B-type yttrium oxide
functional: DFT-HSE06
κL along the highest-κL direction (BTE, HSE06, 300 K): 5.29 W/m-K

Sr2LaAlO5 (P21/c, #14), temperature: 300
functional: DFT-HSE06
κL along the highest-κL direction (BTE, HSE06, 300 K): 2.33 W/m-K
average isotopically pure lattice thermal conductivity at 300 K (BTE, HSE06): 2.01 W/m-K
four-phonon scattering fraction for heat-carrying phonons at 300 K (BTE, HSE06): 9.5 %
cutoff MFP giving half of the total lattice thermal conductivity at 300 K by the BTE with the HSE06 hybrid functional: 19.6 nm
lattice thermal conductivity κa at 300 K (Boltzmann transport, HSE06 hybrid functional): 1.77 W/m-K
BTE-calculated LTC along the b axis at 300 K using HSE06: 1.93 W/m-K